At the PBE0-1/3 level, K2NaBi (F-43m) shows a calculated energy gap of 1.59 eV.
At the DFT-HSE06 level, ordered MgInBr$_{0.5}$Cl$_{2.5}$ (I4/mmm) shows a calculated energy gap of 4.05 eV.
At the TASK level, SrMg$_{2}$P$_{2}$ (P$\bar{3}$m1) (+2.4% strain along the [0001] axis, no transverse cell relaxation) shows a calculated energy gap of 2.53 eV.
According to DFT-PBEsol, HfZrSc2Ga4Sb4 (I4mm) has a calculated energy gap of 0.00 eV.
At the DFT (LDA) level, V2ReCuAs2 (Imma) shows a calculated energy gap of 0.00 eV.
At the DFT-HSE06 level, cinnabar-type cadmium telluride (uniaxial strain ∥ [1$\bar{1}$00]: +0.5%) shows a calculated energy gap of 0.86 eV. In experiments on unstrained CdTe (phase not stated), the band gap is 1.5 eV (bulk crystal).
According to DFT-PBEsol, ordered Mg$_{0.75}$Hg$_{0.25}$O (C2/m) has a calculated energy gap of 0.91 eV.
According to DFT-r2SCAN, Tl$_{3}$OCl (C2/m) has a calculated energy gap of 0.46 eV.